{"compound": "clean (111) facet of Cu", "system": "reaction SiPh(OMe)3 → C9H13O3Si* + H* (by C-H scission; SiPh(OMe)3 = trimethoxy(phenyl)silane), 1.48 nm² surface unit cell", "method": "optB88-vdW//r2SCAN+rVV10", "remark": "not checked against measurements", "energy change of reaction from isolated reactants to adsorbed products [eV]": -0.25}
{"compound": "H-passivated Si(001)-(2×1)", "system": "reaction H* + H* → H2(g) (recombinative desorption) at the two atoms of one dimer (Si-H and Si-H), surface cell area 2.36 nm²", "method": "HSE06-D3(BJ)//r2SCAN+rVV10 with a CCSD(T) cluster correction", "remark": "not checked against measurements", "E_rxn to fully separated products [eV]": 2.19, "reaction energy, final state = products on the surface before desorption [eV]": 2.15, "energy cost of desorbing the gaseous product from the surface [eV]": 0.04}
{"compound": "amorphous Si3N4 with 4.3 NH2 and 4.3 NH per nm²", "system": "reaction Mo(cht)(CO)3 → Mo(cht)(CO)2* + CO (Mo(cht)(CO)3 = tricarbonyl(cycloheptatriene)molybdenum) at a full inhibitor layer of butanal (bound by butanal → C4H8O*; 0.9 per nm²), 1.16 nm² cell", "method": "rev-vdW-DF2//r2SCAN+rVV10", "remark": "not checked against measurements; its edge-sharing tetrahedra may be unusually reactive; one patch of a glass that a learned potential made; the slab has a lower form", "energy change of reaction from isolated reactants to adsorbed products [eV]": 0.11, "overall energy change of reaction from isolated reactants to isolated products [eV]": 0.32}
{"compound": "reaction Ru(C6H6)(tmm)* → Ru(C6H6)* + tmm* on Ru(0001)", "system": "tmm: trimethylenemethane", "method": "rev-vdW-DF2", "remark": "this method puts whole depositions too far uphill", "energy change of the surface reaction, each species adsorbed on its own [eV]": -2.74}
{"compound": "CF3C(O)2CHC(CF3)O* → CHC(CF3)O* + CF3C(O)O* on Ir(211)", "method": "r2SCAN+rVV10//rev-vdW-DF2", "remark": "not checked against measurements", "energy change of the surface reaction, each species adsorbed on its own [eV]": -1.33}
{"compound": "amorphous MoO3 slab with a surface OH density of 4.1 per nm², modeling the native oxide on molybdenum", "system": "reaction MoO2Cl2 → MoO2Cl* + Cl*, 1.46 nm² surface unit cell", "method": "r2SCAN+rVV10", "remark": "not checked against measurements; one patch of a glass that a learned potential made; the product isn't quite the equation's", "energy change of reaction from isolated reactants to adsorbed products [eV]": -0.61}
{"compound": "clean (110) facet of Mo", "system": "reaction MoO2Br2 → MoO2Br* + Br* at a full inhibitor layer of (dimethylamino)trimethylsilane (bound by SiMe3(NMe2) → SiC5H14N* + ½ H2; 2.0 per nm²), 1.54 nm² surface unit cell", "method": "optB88-vdW//r2SCAN+rVV10", "remark": "not checked against measurements; other bonds change too; the inhibitors move aside, over an unknown barrier", "energy change of reaction from isolated reactants to adsorbed products [eV]": -4.49}
{"compound": "a-SiO2 with a surface OH coverage of 4.1 per nm²", "system": "reaction [C2H3O2]* + HfCpCl3 → Cl* + [C2H3O2]Hf(C5H5)Cl2 (HfCpCl3 = trichloro(cyclopentadienyl)hafnium) at a full inhibitor layer of acetic acid (bound by AcOH + OH* → C2H3O2* + H2O; 3.4 per nm²), 1.45 nm² surface unit cell", "method": "r2SCAN+rVV10", "remark": "not checked against measurements; one patch of a glass that a learned potential made; the slab has a lower form", "energy change of reaction from isolated reactants to adsorbed products [eV]": -0.79, "overall energy change of reaction from isolated reactants to isolated products [eV]": 0.24}
{"compound": "the reaction Mo(CH3NCH2)(N(CH3)2)3* → Mo(N(CH3)2)3* + CH3NCH2* on Si-terminated hexagonal MoSi2(10-11)", "method": "r2SCAN+rVV10//rev-vdW-DF2", "remark": "this method puts whole depositions too far uphill", "energy change of the surface reaction, each species adsorbed on its own [eV]": -1.31}
{"compound": "elementary step SiH2Cl2* + * → SiH2Cl* + Cl* on NbSi2(10-12) with Si termination", "method": "RPBE//rev-vdW-DF2", "remark": "not checked against measurements", "energy change of the surface reaction, each species adsorbed on its own [eV]": -0.60}
{"compound": "amorphous Si4O5N2", "system": "reaction Si-O + NH3 → Si-NH2 + H-O of one molecule with one Si-O bond, mean over 3 typical bonds", "method": "rev-vdW-DF2 on r2SCAN+rVV10 geometries", "remark": "the same calculation in r2SCAN+rVV10 missed its lab check on reaction energies; a learned potential made the glass; at some sites the attacked bond doesn't fully break", "reaction energy relative to the gas-phase molecule and the pristine glass (negative = exothermic) [eV]": 1.60}
{"compound": "amine-functionalized monoclinic HfO2(001) bearing 3.8 bridging NH2 and 3.8 bridging OH groups per square nanometer", "system": "reaction BuSH → SBu* + H* (by S-H scission; BuSH = butanethiol), 1.06 nm² surface unit cell", "method": "rev-vdW-DF2//r2SCAN+rVV10", "remark": "not checked against measurements; the slab has a lower form", "annealed-surface reaction energy, separated reactants to adsorbed products [eV]": -0.58}